Simulation summary

Q: What does r2SCAN+rVV10 give for tetragonal Ga1 Ge1 Li1 Se4 (I-4, tetragonal)?
A: The net magnetic moment μ is 0.00 μ_B/atom.

Q: What does r2SCAN give for In3GaO6 (Ia-3)?
A: The modulus of rigidity is 72 GPa and the Young modulus is 190 GPa.

Task: estimate the r2SCAN result for the (201) face of monoclinic Co2 Ni5 (C2/c, monoclinic).
Answer: ΔE_ads of undissociated H₂O at the r²SCAN level -0.50 eV

Q: What does PBEsol give for orthorhombic Gd1 Ni4 Si1 (Cmmm, orthorhombic)?
A: The modulus of rigidity is 75 GPa and the Young modulus is 197 GPa.